Calculated properties

initially bare TiN(100) after substitution of 8.4 N per nm², each by 2 O, A = 0.71 nm² per surface cell by r2SCAN+rVV10 (remark: a rebuilt layer, which a real surface needn't reach; from a provisional projection) => arithmetic mean of the O-Ti ICOHP over added O atoms bonded to 3 Ti -4.14 eV, avg. O-Ti bond order from ICOBI, added O on 3 Ti 0.61